B2 CuZn was studied in DFT (PBE) (remark: without LO-TO splitting), where its highest zone-center phonon equals 196 cm⁻¹.